At the LDA level, monoclinic Ta2HfC2 (space group C2/m, monoclinic) shows a density of states within about 0.4 eV of the Fermi level of 0.315 states/eV per atom. According to GGA-PBEsol, W2VMo3Cr2 (space group I4mm) has a density of states within about 0.4 eV of the Fermi level of 0.586 states/eV per atom, a shear modulus (Hill average) of 119.6 GPa, a Young's modulus (Hill average) of 313.7 GPa, a highest zone-centre vibration of the computed cell of 306.8 cm⁻¹, an energy of mixing from WMo2Cr and WV2Cr in the P4mm structure of -32.02 meV/atom and a Poisson's ratio (Hill average) of 0.312. At the PBEsol+SOC level, RuIrO4 (space group Cmmm) shows a density of states within about 0.4 eV of the Fermi level of 0.505 states/eV per atom. According to GGA-PBEsol, BaCaP2As2 (space group P-1) has a density of states within about 0.4 eV of the Fermi level of 0.219 states/eV per atom, a highest zone-centre vibration of the computed cell of 382.0 cm⁻¹ and an energy of mixing from BaPAs and CaPAs in the P21/m structure of 46.28 meV/atom. According to OFR2, Sc3Ru2Ga (space group P4/mmm) has a density of states within about 0.4 eV of the Fermi level of 0.473 states/eV per atom. At the GGA-PBEsol level, trigonal Ta5NbC6 (space group P-3m1, trigonal) shows a density of states within about 0.4 eV of the Fermi level of 0.322 states/eV per atom, a shear modulus (Hill average) of 230.6 GPa, a Young's modulus (Hill average) of 564.3 GPa, an elastic constant C11 of 629.1 GPa, an elastic constant C12 of 174.5 GPa and an elastic constant C13 of 218.9 GPa. At the MS-PBEl level, orthorhombic Cu2Ti3AgPt4 (space group Pmmm, orthorhombic) shows a density of states within about 0.4 eV of the Fermi level of 0.638 states/eV per atom. At the WC level, orthorhombic Cr5W (space group Cmmm, orthorhombic) (remark: doubtful: the run may have ended in a false, metastable or unconverged electronic or spin state) shows a density of states within about 0.4 eV of the Fermi level of 0.904 states/eV per atom and a largest spin moment on one atom of 0.000 μB.